We ran rev-vdW-DF2//r2SCAN+rVV10 on the etch step *RuOF2 + *F → RuOF3(g) (the Ru is an adatom, and takes F from the terrace) on Ru(0001) + 1.0 F nm⁻² (terrace) (1.01 nm² cell) (remark: not checked against measurements; the open-shell product is less sure) and found that its reaction energy to the separated products is 4.74 eV, its product desorption energy is 4.22 eV and its negative of the adsorption energy of the gaseous product in its most stable adsorbed form found is 4.49 eV.

We ran optB88-vdW//rev-vdW-DF2 on bond scission in CHNH* yielding HCN* + H* on Si-terminated TiSi(210) (axes chosen so that b < c < a) (remark: not checked against measurements) and found that its ΔE of reaction with adsorbates at infinite separation is 0.10 eV.

We ran rev-vdW-DF2//r2SCAN+rVV10 on the reaction Cl* + H* → HCl(g) (recombinative desorption) at neighbouring atoms of two dimers in one row (Ge-Cl and Ge-H) on otherwise clean Ge(001)-2×1, with one Sn atom as the first atom's partner in its dimer (2.56 nm² cell) (remark: not checked against measurements) and found that its reaction energy to the separated products is 1.48 eV, its ΔE_r to the adsorbed product state, prior to desorption is 1.15 eV and its desorption energy of the gaseous product is 0.34 eV.

We ran optB88-vdW//rev-vdW-DF2 on CH3CCH2* → CH3CCH* + H* on the Al-terminated θ-CuAl2(001) surface (remark: not checked against measurements) and found that its ΔE of reaction with adsorbates at infinite separation is 0.52 eV.

When the reaction Cl* + GeH4 → H* + GeH3Cl on Si(100)-(2×1), with one Cl on each dimer atom (1.18 nm² cell) is calculated with HSE06-D3(BJ)//r2SCAN+rVV10 (remark: not checked against measurements), the reaction energy to the adsorbed products, relative to the separated reactants is 0.19 eV and the overall reaction energy, separated reactants to separated products is 0.27 eV.

When the dissociation of adsorbed H2 into 2 H adatoms on Mo(110) at a Cp coverage of 2.3 nm⁻² (1.75 nm² cell) is calculated with rev-vdW-DF2 (remark: not checked against measurements; an adsorbed state may be short-lived), the ΔE of reaction with adsorbates at infinite separation is -0.94 eV.

We ran ωB97M-V//r2SCAN+rVV10 on the reaction H* + H* → H2(g) (recombinative desorption) at two neighbouring top atoms (C-H and C-H) on H-covered 4H-SiC(000-1) (0.98 nm² cell) (remark: not checked against measurements) and found that its reaction energy to the separated products is 4.63 eV.

When the reaction AlI* → Al* + I* on the Al/Ir-terminated IrAl(110) surface is calculated with rev-vdW-DF2 (remark: this method puts whole depositions too far uphill), the ΔE of reaction with adsorbates at infinite separation is 0.22 eV.

When the reaction HCOOH → CHO2* + H* on amorphous Al2O3 with 7.2 OH per nm² (1.11 nm² cell) is calculated with HSE06-D3(BJ)//r2SCAN+rVV10 (remark: not checked against measurements; one patch of a glass that a learned potential made; the slab has a lower form), the reaction energy to the adsorbed products, relative to the separated reactants is -1.34 eV.

We ran rev-vdW-DF2//r2SCAN+rVV10 on the ligand transfer F* + BCl3 → Cl* + BFCl2, which hands Cl to a top Hf atom (originally bonded to 5 F and 3 O; already with 1 Cl in place of as many F) on fluorine-terminated m-HfO2(-111) with a F surface density of 18.3 nm⁻² (1.31 nm² cell) (remark: not checked against measurements; a surface atom is also pulled from its site; the starting surface has a lower form; the surface is metastable, as it has a lower form) and found that its overall reaction energy, separated reactants to separated products is 0.02 eV, its energy of the adsorbed product state with respect to the separated reactants is -0.34 eV and its product desorption energy is 0.37 eV.

When the step in which adsorbed CCHCH2CH(O)CHC and adsorbed O react to give adsorbed CCHCH(O)CH2CC and adsorbed OH on W(110) is calculated with rev-vdW-DF2 (remark: not checked against measurements), the ΔE of reaction with adsorbates at infinite separation is 0.30 eV.

When the reaction O-H* + O-Ti(NMe2)3* → (O)2Ti(NMe2)2* + HNMe2 (later ligand exchange; following O-H* + Ti(NMe2)4 → O-Ti(NMe2)3* + HNMe2; the grafted Ti is bonded to one O of the surface) on hydroxylated anatase TiO2(001), OH_t density = 4.7 nm⁻² (t = terminal) (1.28 nm² cell) is calculated with HSE06-D3(BJ)//r2SCAN+rVV10 (remark: not checked against measurements; may be largely strain), the reaction energy to the separated products is -0.11 eV, the ΔE_r to the adsorbed product state, prior to desorption is -0.32 eV and the desorption energy of the gaseous product is 0.22 eV.